Q: What does r2SCAN+SOC give for the (100) surface of Hf2Zr3N5 (C2/m) (13.9 Å film)?
A: The density of states within about 0.2 eV of the Fermi level is 0.290 states/eV per atom.

Q: What does SCAN give for a (0001) slab of Tl (about 14 Å thick)?
A: The density of states within about 0.2 eV of the Fermi level is 0.498 states/eV per atom.

Task: estimate the DFT-PBE result for Ta (Im-3m).
Answer: density of states within about 0.2 eV of the Fermi level 1.307 states/eV per atom and mean Fermi velocity 6.098 10⁵ m/s

Q: What does DFT-PBE give for the (11-20) surface of ZrTiN2 (P-6m2) (6.1 Å film)?
A: The density of states within about 0.2 eV of the Fermi level is 0.566 states/eV per atom.

Q: What does DFT-PBE give for TaW3 (Fm-3m)?
A: The density of states within about 0.2 eV of the Fermi level is 0.389 states/eV per atom and the mean Fermi velocity is 7.600 10⁵ m/s.

Task: estimate the DFT-PBEsol result for the (010) surface of Ti2BC (P21/m) (9.1 Å film).
Answer: density of states within about 0.2 eV of the Fermi level 0.513 states/eV per atom

Task: estimate the vdW-DF result for the (110) surface of B2 TiCo (6.3 Å film).
Answer: density of states within about 0.2 eV of the Fermi level 0.752 states/eV per atom, spin polarisation near the Fermi level -0.37 % and largest spin moment on one atom 0.199 μB

Task: estimate the DFT-PBE result for the (100) surface of Co2NiAl (I4/mmm) (7.1 Å film).
Answer: density of states within about 0.2 eV of the Fermi level 1.278 states/eV per atom, spin polarisation near the Fermi level -67.22 % and largest spin moment on one atom 1.488 μB